Calculated properties

* In3GaSe4 (P3m1), -1% biaxial strain in the (0001) plane: PBE+D3(BJ) calculated smallest direct gap 0.504 eV
* Bi2Se2Te, nanosheet, +1.6% biaxial strain in its plane: r²SCAN calculated smallest direct gap 1.628 eV